{"formula": "MgMo2N4H2", "sg": "P-3m1, no. 164", "xc": "r2SCAN+rVV10", "enthalpy of formation [eV atom⁻¹]": -0.82}
{"formula": "BiZr3Te2", "sg": "P-62m, no. 189", "xc": "r2SCAN+rVV10", "enthalpy of formation [eV atom⁻¹]": -0.83}
{"formula": "Mn3FePt6", "sg": "Cm", "xc": "DFT-r2SCAN", "enthalpy of formation [eV atom⁻¹]": -0.54}
{"formula": "MgPtSn", "sg": "F-43m", "xc": "DFT-PBEsol", "enthalpy of formation [eV atom⁻¹]": -0.67}